[PBEsol+DMFT] monoclinic MnNiV2O7 (space group C2, no. 5), uniaxially strained by -3% along [001] (remark: not the ground state): largest lasting moment of a d shell in the paramagnet = 4.777 μB, largest instantaneous moment of a d shell = 4.800 μB